Computed values

- gaseous GeMe3(SiH3), name: trimethyl(silyl)germane: binary-encounter-Bethe (BEB) theory on G0W0 levels//ωB97X-D3(BJ) (remark: this method missed its lab check) maximum total electron-impact ionization cross section 18.4 Å²
- amorphous HfO2 sandwiched between Ti3AlC(001) electrodes, Hf atom (bonded to 6 O at 2.00 to 2.30 Å; bonded to the added O; 2.7 Å into the amorphous HfO2 from the electrode's outer plane) at interstitial O (1.8 Å into the amorphous HfO2 from the electrode's outer plane) in a stack: LAK ΔSCF on r2SCAN geometries (remark: atoms' shifts narrowly missed their lab check; one small model of the interface; the stack's own moments are left out; a final state screened by an electron from the metal, up to 1 eV under the poorly screened one; the oxide's binding energies are probably too high) Fermi-referenced Hf 4f binding energy of the solid minus the vacuum-referenced value for HfF4 gas -8.28 eV
- the reaction N2H4* → 2 NH2* on Ir(111) precovered with 7.8 Cl per nm², 1.03 nm² cell: r2SCAN+rVV10//rev-vdW-DF2 (remark: not checked against measurements; the layer rearranges into a higher form than its reference, and a lower one may exist; the search may have missed a lower arrangement of the layer) reaction energy with each species adsorbed separately 0.39 eV
- cubic boron arsenide in F-43m, cubic, Si_As-H_i pair, charge 0, Cs symmetry, local vibrational mode: the 5th highest of 9, mostly of atoms other than the defect's H and Si: DFT-r2SCAN (remark: may lie within the host's longitudinal optical band) isotopic shift of the harmonic frequency on replacing ¹¹B with ¹⁰B at one site 2.00 Å from the Si atom of the defect 9.5 cm⁻¹
- a single Ir adatom on monolayer 1T-ZrS2: transition-state theory on PBEsol (remark: the same calculation in r2SCAN+rVV10 missed its lab check on barriers; the prefactor is assumed, and may be tenfold off) surface-diffusion hop rate per path, lowest-barrier direction, 25 °C 5.3 s⁻¹, surface-diffusion hop rate per path, lowest-barrier direction, 100 °C 1800 s⁻¹, surface-diffusion hop rate per path, lowest-barrier direction, 250 °C 1.4e+06 s⁻¹, surface-diffusion hop rate per path, lowest-barrier direction, 400 °C 6.3e+07 s⁻¹
- the reaction H2O* → OH* + H* on Al-terminated Ni2Al3(10-11): harmonic transition-state theory on r2SCAN+rVV10//rev-vdW-DF2 (remark: the same calculation in rev-vdW-DF2 missed its lab check on barriers) log10 k_fwd (s⁻¹) at 200 °C 10.1, log10 k_fwd (s⁻¹) at 300 °C 10.5, log10 k_fwd (s⁻¹) at 400 °C 10.7, log10 of the reverse rate coefficient in s⁻¹ per surface site at 300 °C, for unit coverages of the reacting species -3.5, log₁₀ of the surface reaction probability per collision from the gas phase at 300 °C 0.0
- hafnon (hafnium silicate), Bi_Hf defect, spin state with total moment 1 μB for defect charge 0 and 0 μB for defect charge -1: DFT-HSE06 trap level Et − Ev (-/0) 2.06 eV, trap depth Ec − Et (-/0) 5.18 eV
- Si-Si bond breaking in Si(OH)-Si by OH⁻/N(CH3)4⁺ in water, corner site, ten-atom Si cage with H termination, (111)-face cluster model, 3 extra explicit H2O, [preassociated etchant] = 1 M, direct route, no adduct: LC-ωPBE-D3(BJ)/SMD//B3LYP-D4 (remark: this method missed its lab check; the change with temperature is unreliable; a lower path may exist) log10 of the per-bond transition state theory rate in s⁻¹ at 80 °C with 1 M preformed etchant complex 1.7